{"formula": "TaW2MnB4", "sg": "Pmm2", "xc": "r2SCAN meta-GGA", "formation energy [eV/atom]": -0.52}
{"formula": "V9Fe3Ga4", "sg": "Pm", "xc": "r2SCAN meta-GGA", "plasma frequency [eV]": 1.73, "rms Fermi velocity [×10⁵ m/s]": 1.56, "resistivity times mean free path [×10⁻¹⁶ Ω m²]": 29.5, "lowest plasma frequency [eV]": 1.56, "highest plasma frequency [eV]": 1.96, "resistivity times mean free path along best axis [×10⁻¹⁶ Ω m²]": 24.8}